Calculated properties

## m-WO3(001), initially bare, θ(HF) = 1.8 nm⁻², cell area 1.08 nm²
r²SCAN+rVV10 results
mean Bader charge before modification of surface O bonded to 2 H of the added atoms: -0.79 e
q_O from Bader analysis, averaged over surface O with 2 bonded added H, after modification: -1.22 e

## Si(100)-(2×1) with every dimer capped by one NH2 and one H, the NH2 groups aligned on one side of the row, O atom (in C5H2F6O2; bonded to C, and to Si of the surface; accepting an H bond from O) of reacted hexafluoroacetylacetone (enol) (inserted into a surface Si-Si bond), adsorbed at a surface density of 0.85 × 10¹⁴ per cm²
r²SCAN on r²SCAN+rVV10 geometries results
remark: other products may be lower
ground-state Bader charge of O: -1.39 e
Bader charge on O in the core-hole state, including the charge of the hole: -0.83 e
Bader electron gain ΔN of the adsorbate in response to core ionization (overestimates the transferred charge): 0.28

## Ru thermal ALD on Ru(0001) with RuOF4 as the precursor and Al(CH3)3 as the co-reactant, doses: 10 Pa for 2 s then 100 Pa for 10 s, with 5 s purges
a mean-field microkinetic model on RPBE//rev-vdW-DF2 (worse than guessing on published processes) results
remark: this model missed its lab check; no growth of Ru, with solid C favoured; that may be false, as this functional puts deposition too far uphill
net growth per cycle (GPC) of Ru at 100 °C: 0.00 atoms/nm²

## substitutional Mg at the Ti site 5.1 Å below the Si/Ti-terminated Ti5Si3(0001) surface
BEEF-vdW on rescaled rev-vdW-DF2 geometries results
remark: the same calculation in rev-vdW-DF2 missed its lab check on pure metals
E_sub (Mg replacing Ti, solid Mg and Ti as references): 1.39 eV